r2SCAN+SOC predicts that trigonal RbKPtF₆ (P312, No. 149) (remark: doubtful) has an effective mass of electrons of 7.66 m0.
r²SCAN gives CdSe (R3m) (on the lattice of CdS) a calculated band gap of 1.36 eV. Experimentally, unstrained CdSe (phase not stated) has a band gap of 1.73 eV (bulk (large) crystals).
vdW-DF2 gives orthorhombic V₃C (Cmcm, No. 63) a DOS near E_F (about ±0.2 eV) of 0.590 states/eV per atom.
PBEsol+U gives rhombohedral NaPrSe₂ (R3̄m, No. 166) a DOS near E_F (about ±0.2 eV) of 0.828 states/eV per atom, a mean Fermi velocity ⟨v_F⟩ of 1.170 10⁵ m/s, a spin polarisation near the Fermi level of 99.92 % and a maximum spin magnetic moment on a single atom of 2.129 μB.
GGA-PBEsol gives tetragonal HfRuIrSi₂ (I4̄m2, No. 119) a ρ of 11.56 g/cc, a nearest-neighbor distance averaged over all atoms of 2.465 Å, a unit-cell parameter a of 3.995 Å, a length of lattice vector c of 9.506 Å and an avg. NN distance at the Ir site (4 neighbors) of 2.346 Å.
r²SCAN gives orthorhombic Ca₃SiF₂ (Cmcm, No. 63) an enthalpy of formation of -2.33 eV atom⁻¹.
optB88-vdW gives trigonal Zn₄STe₃ (P3m1, No. 156) a bulk modulus B_0 of 48 GPa.
HSE06 predicts that tetragonal ScZr₂ZnN (P4/mmm, No. 123) has a minimum optical phonon frequency ω_min at the Γ point (imaginary modes negative) of 136.3 cm^-1.
HSE06 gives Zr2AuC (P63/mmc) an average volume per atom of 16.9 Å^3/atom.
MGGAC gives CdGeP₂ chalcopyrite ([001] axis strained uniaxially by -1%) a calculated band gap of 1.90 eV. In the lab, unstrained CdGeP2 (I-42d) shows a band gap of 1.8 eV.
GGA-PBEsol predicts that tetragonal InAl₂P₂Bi (I4̄m2, No. 119) (remark: without LO-TO splitting) has a highest optical phonon frequency at Γ of 384 cm^-1.
r²SCAN gives rhombohedral MgCd₂ZnSe₄ (R3m, No. 160) a calculated band gap of 1.38 eV.